Computed values

Zr2CuAs (P2_1/m, #11) / DFT-r2SCAN / K_0 142 GPa
Ag2CdSiS4 (I-4, #82) / DFT-r2SCAN / K_0 62 GPa
KZnN (I4/mmm, #139) / r²SCAN+rVV10 / K_0 33 GPa
PdPt4Ag5F2 (P-3m1, #164) / DFT-r2SCAN / K_0 164 GPa
CsTa4Ni20Cu4Te4 (P4/mmm, #123) / r²SCAN+rVV10 / K_0 64 GPa
Al16O23 (C2, #5) / r²SCAN+rVV10 / K_0 247 GPa
La2CoTiO6 (P21/c) / r²SCAN+U / K_0 165 GPa
Na3Ge5SbO14 (P321, #150) / DFT-r2SCAN / K_0 73 GPa
Dy5Y3Pt2Al2 (F-43m, #216) / DFT-r2SCAN / K_0 68 GPa
NaMgAs (P4/nmm, #129) / DFT-r2SCAN / K_0 37 GPa
TaMnCo2 (Fm-3m, #225) / DFT-r2SCAN / K_0 204 GPa
KEr2CuS4 (Cmcm, #63) / DFT-r2SCAN / K_0 61 GPa
Ni2Pd5 (I4/mmm, #139) / DFT-r2SCAN / K_0 190 GPa
La2Be31Si2 (P-6, #174) / DFT-r2SCAN / K_0 102 GPa
BiInTe2 (Fd-3m) / r²SCAN+rVV10 / K_0 38 GPa
ScCuSb (R3m) / DFT-r2SCAN / K_0 89 GPa
BiMg3Al5Te9 (P1, #1) / r²SCAN+rVV10 / K_0 31 GPa
Ti5N6 (C2/m, #12) / DFT-r2SCAN / K_0 257 GPa
TaNb2C3 (I4/mmm, #139) / DFT-r2SCAN / K_0 321 GPa
HfTa2ZnC2 (P6_3/mmc, #194) / DFT-r2SCAN / K_0 197 GPa
Ni2FeAl (Fm-3m, #225) / DFT-r2SCAN / K_0 182 GPa
V3Cu4 (I4/mmm, #139) / DFT-r2SCAN / K_0 152 GPa
Nb8NiBeSi2 (P422) / DFT-r2SCAN / K_0 196 GPa
ZrTiN2 (R-3m, #166) / DFT-r2SCAN / K_0 270 GPa
NbMoFeCoSi2 (Pmn21) / DFT-r2SCAN / K_0 211 GPa
Na2Mg3W5N10 (R3m, #160) / DFT-r2SCAN / K_0 226 GPa
TaPt2 (Pnma, #62) / DFT-r2SCAN / K_0 262 GPa
CsY3Te4 (R-3m) / r²SCAN+rVV10 / K_0 41 GPa
PdPtIn2 (Fm-3m, #225) / DFT-r2SCAN / K_0 148 GPa
AgC2O2 (P2_1/c, #14) / r²SCAN+rVV10 / K_0 43 GPa
PbMgI4 (P2/m) / r²SCAN+rVV10 / K_0 16 GPa
CsAgHfSe2S (Pnma, #62) / r²SCAN+rVV10 / K_0 41 GPa